Calculated properties

Ga1 O3 Sc1 (Cm) | rev-vdW-DF2 (remark: doubtful) | hole effective mass m_h* harmonically averaged over directions 2.152 mₑ
Al1 In1 N4 Sc2 (P2/m) | DFT-PBE (remark: doubtful: it includes the strain energy of another functional's geometry) | formation energy -1.1 eV/atom
tin ditelluride (SnTe2) (Fd-3m) | SCAN | DOS within ~0.4 eV of E_F 0.603 states/eV per atom
anti-K2NiF4-type Sr4P2O | PBE+D3(BJ) (remark: doubtful: it includes the strain energy of another functional's geometry) | formation energy -1.7 eV/atom
NaLi3H4 (Pmmm), +1.5% biaxial strain in the (100) plane | GW (G0W0 from PBE) | calculated electronic band gap 5.2 eV
hafnium silicon selenide (HfSiSe) (P4/nmm), -2% biaxial strain in the (001) plane | DFT-PBEsol | out-of-plane strain normal to (001) 2.051 %
Hf1 S5 Se5 Ti4 (P3m1) | DFT (LDA) (remark: doubtful: it includes the strain energy of another functional's geometry) | formation energy -1.3 eV/atom
Al3 P1 Sb2 (I-4m2) | PET-MAD-S 1.6 (machine-learned potential) | V/N 26 A^3/atom
2H-tungsten(IV) selenide | HSE06@PBE | calculated electronic band gap 1.4 eV [measured: band gap = 1.2 eV (n-type)]
HgZnSSe (P3m1) | RPBE (remark: without LO-TO splitting) | top zone-centre optical mode 263 cm^-1
Na4 O5 Te1 (P-1), +1.2% biaxial strain in the (001) plane | DFT-PBEsol | maximum first-shell O–neighbour separation r_max 2.088 Å | out-of-plane strain normal to (001) -0.542 %
L10-ordered MnGa | DFT-PBE | formation energy -0.1 eV/atom